Calculated properties

A neutral Cu interstitial in LaCu4AsP2 (space group P4/nmm) (32-atom cell, from the pure elements) was studied in GGA-PBEsol, where its ΔEf equals 0.77 eV.
Within r2SCAN+rVV10, cubic TiMoMn4 (space group F-43m, cubic) is found to have a mean density of states in a window of roughly ±0.4 eV centred on EF of 1.334 states/eV per atom.
In substituting for Zn in Ba2ZnNAs (space group P21/m) (1 in 8) was studied in HSE, where its substitution energy E_sub equals 1.10 eV.
Within r²SCAN, Zn_Sn (4-fold site) in orthorhombic La2Cu4AlSn3 (space group C222, orthorhombic) (site fraction 1/9) is found to have a unit-cell edge length a of 6.233 angstrom, a lattice parameter b of 6.226 angstrom, a c of 10.52 angstrom, an average distance from the dopant site to its 4 nearest neighbors of 2.481 angstrom and a relative change in volume per atom of -1.196 %.
Ge_Ga in tetragonal MgIr4Zn2Ga (space group P4/mmm, tetragonal) (site fraction 1/4) was studied in r²SCAN, where its unit-cell edge length a equals 4.272 angstrom, its c equals 6.065 angstrom, its average distance from the dopant site to its 8 nearest neighbors equals 2.570 angstrom and its relative change in volume per atom equals -0.006 %.
S substituting for Sb (next to 4 Ga) in Ga3Al2P3Sb2 (space group R3m) (1 in 8) was studied in r²SCAN, where its substitution energy E_sub equals -0.33 eV.
Within MACE-MPA-0 (machine-learned potential), neutral Pd_Fe in tetragonal Fe4RhPd4 (space group I4/mmm, tetragonal) (27-atom host supercell, chemical potentials taken from the elemental phases) is found to have a ΔEf of -0.20 eV.
The (100) surface of Na2AgPO4 (space group I-42m) (12.1 Å film) was studied in HLE17, where its valence band maximum below the vacuum level equals 6.34 eV.